Calculated properties

Calculations on the surface step AlH(CH3)2(ads) → AlH(CH3)(ads) + CH3(ads) on Al/Ni-terminated NiAl(110) with a preadsorbed Cl coverage of 7.5 nm⁻² (in-plane cell area 0.94 nm²) with optB88-vdW//rev-vdW-DF2 (remark: the same calculation in rev-vdW-DF2 missed its lab check on clean surfaces' barriers; the layer rearranges into a higher form than its reference, and a lower one may exist) yield an intrinsic activation energy of the surface step, from the adsorbed reactant of 0.38 eV.

With r2SCAN, we obtain for a substitutional iridium atom in Si (total magnetic moment 0 μB for q = +1 and 1 μB for q = 0) (remark: such values missed their lab check) an emission FWHM at 0 K for hole capture in charge state 0 of 0.10 eV.

Calculations on the band of the rock of CH3 bonded to N (mixed with the antisymmetric N-C stretch of CH3 bonded to N; the 3rd highest in wavenumber of 3 such; 4 modes per cell) at the reacting site after the step N-H* + HfCp(NMe2)3 → N-Hf(C5H5)(NMe2)2* + HNMe2 on (0001) face of beta-Si3N4 carrying 6.0 NH2 sites and 6.0 NH sites per nm² (in-plane cell area of 1.5 nm²) with PBEsol (remark: such values missed their lab check in r2SCAN+rVV10; the product may have lower forms) yield an intensity-weighted band center in the harmonic approximation of 1034 cm-1.

Calculations on a near-interface oxygen vacancy in the HfO2/In-terminated InP(001) stack (0.3 Å into the amorphous HfO2 from interface 1, the upper cation-terminated (001) face of InP against HfO2, at a site bonded to 1 Hf + 2 In) with HSE06 (remark: one site in one model; one charge is only metastable; includes a wider rearrangement of the stack; not converged with the cell's size; a lower structure may be missing; this method missed its lab check; includes rebonding) yield a ΔQ (+2/0) of 25.1 amu^½ Å.

Calculations on the vacancy-silicon pair (Va_Ga–Si_Ga) in monoclinic indium gallium zinc oxide InGaZnO4 (P2/m, no. 10) (ordered-cation model, N↑ − N↓ equivalent to 1 μB at q = -1 and 0 μB at q = -2, q = -1 not in its lowest-energy configuration but a metastable one) with HISS (remark: one charge is never the lowest (negative U)) yield a ΔQ (-1/-2) of 3.80 amu^½ Å and a max. atomic displacement, -1/-2 of 0.22 angstrom.

With HISS + one-dimensional multiphonon theory with HSE06 coupling, we obtain for the hydrogen-vacancy pair (H_i–Va_O) in alpha-quartz SiO2 (net spin moment: 1 μB for charge 0, 0 μB for charge -1, metastable defect configuration for charge 0) (remark: one charge is never the lowest (negative U); one vibration describes it poorly; near or past the s-wave limit, so it only shows fast capture; such values missed their lab check badly, and real capture can be far faster) an electron capture cross-section σ_n at 300 K via direct multiphonon emission, defect charge q = 0 before capture of 4.2e-13 cm².

Calculations on the protolytic elimination of HI from HfI4 + H2O2 to form Hf(OOH)I3 in the gas phase with transition-state theory with Eckart tunneling on ωB97M-V//ωB97X-D3(BJ) (remark: this method missed its lab check on rates) yield a log₁₀ reaction probability per collision (100 °C, high-pressure limit) of -5.0, a log₁₀ reaction probability per collision (200 °C, high-pressure limit) of -4.9, a log₁₀ reaction probability per collision (300 °C, high-pressure limit) of -4.9 and a log₁₀ reaction probability per collision (400 °C, high-pressure limit) of -4.8.

Calculations on a surface Ge atom (bonded to 3 Ge, and to O of the adsorbate; 0.6 Å below the adsorbate-free surface's top heavy atom) beside intact adsorbed Si(OEt)4 on bare Ge(100), with buckled dimers (p(2×2)) (coverage 0.78 per nm²) with r²SCAN ΔSCF on r²SCAN+rVV10 geometries (remark: its lab check passed, but had no case like this; a 3p hole stands in for the 3d one) yield a Ge 3d5/2 binding energy (referenced to the vacuum level of the adsorbate-free surface, calibrated to one measured line) of 34.32 eV, a ΔE_B(Ge 3d5/2) relative to the substrate line of 0.52 eV, a ΔBE_initial(Ge 3d5/2) vs. substrate peak of 0.40 eV and a relaxation contribution to the Ge 3d5/2 chemical shift with respect to the substrate peak of 0.12 eV.

Calculations on tellurium replacing phosphorus in cubic ordered Ga0.25Al0.75P (P-43m, no. 215) (ordered compound, μ_i set to the pure elements) with rev-vdW-DF2 with HSE06 band edges (remark: not checked against measurements) yield a formation energy for E_F in the middle of the band gap of 0.80 eV and a q minimizing the formation energy E_f(q) at E_F = E_g/2 above the VBM of 1 e.

Calculations on an O vacancy with added Cl near the interface of orthorhombic HfO2(100) on amorphous SiO2 (0.3 Å into the orthorhombic HfO2 from interface 1) with HSE06 (remark: one site in one model; includes a wider rearrangement of the stack; this method missed its lab check) yield a defect charge transition energy (+1/-1) above the valence band edge of orthorhombic HfO2 of 4.40 eV.

Calculations on an In atom (bonded to 5 O; 3.62 Å from the defect) at an O vacancy holding two H (charge 0; as two H on metals; the missing O was bonded to 4 Zn; nearest metals Zn at 1.9 Å, Zn at 1.9 Å, Zn at 2.3 Å, Zn at 2.4 Å and Zn at 3.1 Å) in amorphous In-Zn-O with In:Zn = 1:5 with HSE06 on r²SCAN geometries (remark: such values missed their lab check, which had only other elements; a learned potential made the glass) yield a nuclear quadrupole interaction constant C_Q(¹¹⁵In) of 154 MHz.

Calculations on the recoil ejection of HfF5 from the surface of rearranged form of amorphous HfO2 with F, then modified (added HF: 6.7 per nm²) (single trajectory, E_recoil = 12.83 eV, whole-group kick of HfF5 (shared ligands counted) outward along the normal, 2 Hf-F + 3 F-Hf anchoring bonds, Hf depth 1.62 Å below the highest atom, 1.19 nm² cell at 0 K) with r²SCAN molecular dynamics (remark: may be off, as the trajectory didn't conserve energy well; a learned potential made the glass) yield a kinetic energy of the HfF5 centre-of-mass motion normal to the surface after 17.8 fs of 10.82 eV, a kinetic energy of the HfF5 centre-of-mass motion normal to the surface after 37.3 fs of 8.58 eV, a kinetic energy of the HfF5 centre-of-mass motion normal to the surface after 58.3 fs of 7.63 eV, a kinetic energy of the HfF5 centre-of-mass motion normal to the surface after 79.3 fs of 7.31 eV, a kinetic energy of the HfF5 centre-of-mass motion normal to the surface after 101.8 fs of 6.90 eV and a kinetic energy of the HfF5 centre-of-mass motion normal to the surface after 125.8 fs of 6.46 eV.

With r²SCAN on HSE06 geometries, we obtain for the titanium-scandium pair (Ti_Mg–Sc_Mg) in magnesium oxide MgO (charge 0, spin 3/2, about C2v symmetry, nucleus: O with 6 Mg at 2.08 to 2.11 Å, 4.7 Å from the atom with the most spin, mean of 2 alike) a ¹⁷O C_Q of 0.44 MHz and a Voronoi spin population of the atom of 0.001 electrons.

Calculations on Mg at the Mo(110)/Si-terminated 3C-SiC(111) coincidence interface (solute coverage 1 atom per 0.84 nm², 6:5 coincidence cell, 19.5° rotation, SiC strained 2.3% and 0.2%) with r2SCAN (remark: not checked against measurements; an idealized interface, with no sites tried inside the SiC; includes a transfer of charge that parted faces wouldn't have) yield a free-surface segregation energy of a solute from a substitutional site in bulk Mo to the SiC fracture surface (negative if bound) of -1.74 eV.

Calculations on the reaction O-SnBr3* + H2O → O-SnBr2(OH)* + HBr (co-reactant's ligand exchange; following O-H* + SnBr4 → O-SnBr3* + HBr; the grafted Sn is bonded to one O and one OH of the surface) on hydroxylated (110) face of rutile SnO2 with 4.7 terminal OH and 4.7 bridging OH per nm² (A = 1.29 nm² per surface cell) with r²SCAN+rVV10 (remark: sensitive to the slab's thickness) yield a Bader charge of the reacting Sn atom at the transition state of 2.21 e, a Bader charge of the reacting Br atom at the transition state of -0.47 e, a Bader charge of the reacting O atom at the transition state of -1.20 e and a Bader charge of the reacting H atom at the transition state of 0.39 e.

Calculations on a surface Si atom (bonded to 2 O and N, and to C of the adsorbate; 1.7 Å below the adsorbate-free surface's top heavy atom) beside reacted CO (turned into CH2NO (with NH2 from the slab, on Si)) on a-Si2N2O whose surface holds 1.7 NH2, 3.4 OH and 3.4 NH per nm² (adsorbate coverage of 0.85 per nm²) with r²SCAN ΔSCF on r²SCAN+rVV10 geometries (remark: its lab check passed, but had no case like this; one small patch, and a learned potential made the glass; the surface is metastable, as it has a lower form; other products may be lower) yield a Si 2p3/2 binding energy (referenced to the vacuum level of the adsorbate-free surface, calibrated to one measured line) of 106.85 eV, a ΔE_B(Si 2p3/2) relative to the substrate line of 0.19 eV, a ΔBE_initial(Si 2p3/2) vs. substrate peak of 0.06 eV and a relaxation contribution to the Si 2p3/2 chemical shift with respect to the substrate peak of 0.13 eV.